Computed values

Formula & Symmetry & Case & Functional & Surface energy [J m-2] \\
\hline
SrCuBi(11-20) surface & No. 194 & d_slab = 6.9 Å & MACE-MPA-0 (machine-learned potential) & 0.7 \\